First-principles data

With DFT-r2SCAN, we obtain for HfTiO4 (hafnium titanate) in P2_12_12 (temperature: 600 K) a grain-interior phonon thermal conductivity parallel to a at 100 nm grain size of 2.5 W/mK, an intragranular κ_lat along the b axis (grain size 100 nm) of 3.1 W/mK and a κ_L along c in a single 100 nm grain of 1.7 W/mK.